HSE06 hybrid DFT predicts that CaNb2Ir2 [I4/mmm] has an electronic DOS in a window of about ±0.2 eV centered on the Fermi energy of 0.419 states/eV per atom, a G_VRH of 58.82 GPa, a modulus of elasticity (Hill average) of 157.6 GPa, a C11 of 254.6 GPa, a C12 of 132.9 GPa and a C13 of 118.1 GPa.

r2SCAN meta-GGA predicts that MnCu2Al [Fm-3m] (using the MnNi2Al cell parameters) has an electronic DOS in a window of about ±0.2 eV centered on the Fermi energy of 0.287 states/eV per atom, a mean magnitude of the group velocity on the Fermi surface of 8.610 10⁵ m/s, a spin polarisation in the vicinity of the Fermi level of -2.62 % and a largest on-site spin moment of 3.689 μ_B. Experiment gives unstrained MnCu2Al (Heusler, Fm-3m) an ordered moment of 4 μB (for Mn).